Calculated properties

We ran r2SCAN with a full core hole on an O atom (neighbours Ga at 1.82 Å (which has 4 O), Ga at 1.85 Å (4 O), In at 2.15 Å (5 O); 3.75 Å from the defect) at an O vacancy (charge +2; the missing O was bonded to 1 In, 1 Ga and 2 Zn; nearest metals Zn at 1.9 Å, Ga at 2.2 Å, In at 2.6 Å, Zn at 2.7 Å and Zn at 3.0 Å) in amorphous InGaZnO4 of low density (4.75 g/cm³) (remark: such values missed their lab check; a learned potential made the glass; includes a lasting rearrangement of the glass) and found that its E_onset(with defect) − E_onset(without defect) for the same atom's O K-edge absorption is -0.63 eV and its change in oxygen K-edge X-ray absorption centroid energy from that of the same atom without the defect is 0.42 eV.